{"formula": "TaZrPb2O6", "sg": "P4/mmm", "case": "pressurized to 8 GPa", "xc": "DFT (r2SCAN)", "electronic density of states near the Fermi level (within about 0.2 eV) [states/eV per atom]": 0.427}
{"formula": "Heusler Ga2RhLi", "xc": "WC", "electronic density of states near the Fermi level (within about 0.2 eV) [states/eV per atom]": 0.395, "mean magnitude of the group velocity on the Fermi surface [10⁵ m/s]": 8.125}